GGA-PBEsol predicts that zinc blende GaN doped with 16.7% Gd on the cation sites (σ = 0, single SQS configuration, Ga₄₀Gd₈N₄₈) (remark: not checked against measurements) has an a lattice parameter of 4.627 Å.
r²SCAN+rVV10 predicts that a freestanding (001)-oriented monoclinic Hf₀.₅Zr₀.₅O₂ (P21/c) thin film with a thickness of 6 cation layers (alternating Hf/Zr layers, coverage of 3 H₂O per 27 Å² surface cell on each side) (remark: not checked against measurements; some molecules are loosely bound and turn easily; sensitive to the arrangement of H) has a mean bond length in cation plane 1 from the higher-E_vac surface of 2.145 Å, a mean bond length in cation plane 2 from the higher-E_vac surface of 2.135 Å, a mean bond length in cation plane 3 from the higher-E_vac surface of 2.134 Å, a mean bond length in cation plane 4 from the higher-E_vac surface of 2.134 Å, a mean bond length in cation plane 5 from the higher-E_vac surface of 2.135 Å and a mean bond length in cation plane 6 from the higher-E_vac surface of 2.132 Å.
r²SCAN gives a Na interstitial (Naᵢ) in C in #227 (remark: this charge state isn't settled) a net atomic charge of Na from Bader analysis, defect charge state -1 of 0.74 e.
ωB97M-V/SMD//B3LYP-D4 gives the second transition state in the aqueous cleavage of the Si-O bond of Si(NH2)(OH)2-OSiH3 (a cluster model of silicon oxynitride) by HF (3 further explicit waters, etchant at 1 mol/L, associative path; at this point: Si-O forms) a bond order (Wiberg) of the Si–O linkage to the departing fragment of 0.62, a net atomic charge of the silicon centre from intrinsic atomic orbitals of 1.90 e, an intrinsic atomic orbital (IAO) charge of the departing oxygen of -1.00 e and a Wiberg bond index of the forming Si–O bond of 0.04.